DFT results

compound; symmetry; case; theory; remark; result
adsorbed AlClI2 on Al/Rh-terminated RhAl(110); -; -; r2SCAN+rVV10//rev-vdW-DF2; "the same calculation in rev-vdW-DF2 missed its lab check; a pose with a barely broken bond is lower; some starts fell apart, so it may be short-lived"; "adsorption energy (negative values indicate binding) -2.77 eV; formation energy (reference phases: Al(s), HCl(g), HI(g), H2(g)) -5.69 eV"
Mg_Cu substitutional defect at the Σ5 (310)[001] symmetric tilt GB in CuAl2 (θ); -; one segregated atom for every 0.91 nm² of boundary; RPBE; not checked against measurements; segregation energy at the most stable site, relative to a substitutional site in bulk CuAl2 (negative = favorable segregation) -0.21 eV
Al-terminated θ-CuAl2(001) under a thin melt-quenched TiN layer; -; 44 atoms/nm² layer, averaged over 2 samples, 144 Å² surface cell; PBEsol + Boltzmann transport; "the same calculation in r2SCAN missed its lab check on pure metals; a learned potential made the layer; so thin a layer can crystallize, which makes the result depend on the cell"; "diffusivity of surface scattering, 1 - p (0 if perfectly specular) 0.661; (ρ_film − ρ0)·t/2 for a thick film with two identical surfaces 12.56 μΩ cm nm"
Si(100)-(2×1):H (one H on each dimer atom) after adsorbing 3.4 HF per nm²; -; removal of one surface atom as SiF3(g), 1.18 nm² surface cell; RPBE//r2SCAN+rVV10; "not checked against measurements; a rebuilt layer, which a real surface needn't reach; an upper bound"; E_rem, lowest value among the sites found, any ligands sourced from the surface 2.56 eV
Si36O75H6 model of amorphous SiO2 with a 1:6 OH-to-Si ratio; -; reaction Si-O + NH3 → Si-NH2 + H-O of one molecule with one Si-O bond, single site picked for low TS energy, d(Si–O) = 1.63 Å, attacked Si coordination 4 O, leaving O coordination 2 Si, ∠Si–O–Si = 138°, results at the TS; r2SCAN+rVV10; the glass is a bond-switching model; "distance between the attacked Si and the leaving O 2.47 Å; d(Si–N) between the attacked atom and the N from the molecule 1.81 Å; distance of the transferred hydrogen atom from the molecule's nitrogen atom 1.13 Å; internuclear distance r from the migrating H to the leaving-group O 1.40 Å"
rupture of the silicon–carbon bond of the low-k organosilicate model compound Si(OH)3-CH3 by HF in an aqueous medium; -; explicit solvation by 3 further H2O, 1 mol dm⁻³ etchant, by an associative mechanism; r2SCAN-D4/SMD//B3LYP-D4; this method missed its lab check; "maximum Gibbs energy rise from the reactants or any minimum to a later transition state at 25 °C 145.7 kJ/mol; lg(k/s⁻¹) per bond from Eyring theory at 25 °C and c(etchant) = 1 mol/L -12.7"
amorphous In-Ga-Zn oxide (In:Ga:Zn = 1:1:4); -; "O atom (bonded to 2 In and 2 Zn; 3.51 Å from the defect) at an O vacancy (charge +2; the missing O was bonded to 2 In, 1 Ga and 1 Zn; nearest metals In at 1.9 Å, Zn at 2.0 Å, Ga at 2.4 Å, In at 2.6 Å and Zn at 3.2 Å)"; DFT-r2SCAN; "not checked against measurements; a learned potential made the glass; without the cell's charged background, about 0.2 eV higher per unit of positive charge; with the core hole its sign may differ"; "O 1s binding energy shift in the initial-state approximation, relative to the O mean in the pristine film 0.36 eV; initial-state contribution to the O 1s binding energy shift, referenced to the same atom with no defect present -0.27 eV"
beta-Si3N4; P63/m; Hg on Si's site, net spin 2 μB at charge 0 and 1 μB at charge -1; HISS; this method missed its lab check; "acceptor ionization energy (0/1-) 1.27 eV; charge-state transition level (0/1-) under the CBM 5.36 eV"
tetragonal BaTiO3; P4mm; S on O's site, on the 1b site with 2 Ti neighbours at a mean 2.05 Å, with the pure elements as reservoirs; rev-vdW-DF2 with HSE06 band edges; "the perfect host is probably unstable at 0 K; not checked against measurements"; "formation energy ΔEf with the Fermi level at the center of the bandgap 4.22 eV; most stable charge state with the Fermi level at midgap 0.00 e"
dissociative electron capture by gaseous WF5(SH) to give WF4(SH) + F⁻; -; -; r2SCAN-D4//ωB97X-D3(BJ); not checked against measurements; thermodynamic threshold (T = 0 K) 1.23 eV
tetragonal (P42/nmc) phase of Hf0.5Zr0.5O2 doped with Sr on 6.25% of cation sites, with 3.12% of the O sites vacant for charge compensation; -; no applied stress, one SQS realization with cell contents Hf15Zr15Sr2O62; r2SCAN+rVV10; "this method missed its lab check; the tetragonal cell is distorted, and is tetragonal only on average"; "one third of the trace of the static dielectric tensor at fixed strain 32.2; lowest eigenvalue of the clamped static dielectric tensor 27.3; intermediate principal static dielectric constant at constant strain 31.8; maximum principal value of the clamped static dielectric tensor (constant strain) 37.6"
Σ55 (756)[11-2] symmetric tilt grain boundary in bcc Nb; -; -; PBEsol + Landauer transport; the same calculation in r2SCAN missed its lab check; "specific resistance 0.484 fΩ m²; mean electron reflection probability 47.8 %; specific Landauer conductance (per unit area) 0.9880 ×10¹⁵ S/m²"
H at an interstitial site in amorphous In-Ga-Zn oxide (In:Ga:Zn = 2:1:3 at. ratio); -; N = 162 atoms, sample 3, EF − E_CBM = 0, with respect to ½H2; DFT-HSE06; "a learned potential made the glass; not checked against measurements; includes a lasting rearrangement of the glass"; minimum E_form over sites (q = -1, hydroxyl next to 2 trapped electrons) 0.22 eV
wurtzite GaN co-doped with Ca (8.33% of cation sites) and Si (8.33% of cation sites); -; no applied stress, one SQS realization with cell contents Ga40Ca4Si4N48; r2SCAN+rVV10; not checked against measurements; k_t² 1.9 %
rhodium metal; Fm-3m; nitrogen atoms inserted at random interstitial positions, mean over directions with stationary atoms, 2.9 defects for every 100 sites of the host lattice; r2SCAN + Kubo-Greenwood on PBEsol geometries; not checked against measurements; "residual electrical resistivity 6.9 μΩ·cm; specific residual resistivity of the defects ρ0/c 2.4 μΩ cm per % of sites"
gallium zinc oxide (amorphous, 2 Ga per 1 Zn); -; "Ga atom (bonded to 5 O; 3.36 Å from the defect) at interstitial H (charge +1; as a hydroxyl; nearest metals Ga at 2.4 Å, Zn at 2.5 Å, Zn at 2.5 Å, Ga at 2.7 Å and Ga at 2.8 Å)"; DFT-r2SCAN; "such values missed their lab check; a learned potential made the glass"; "⁷¹Ga quadrupolar coupling constant C_Q -7.2 MHz; asymmetry parameter of the nuclear quadrupole interaction 0.41"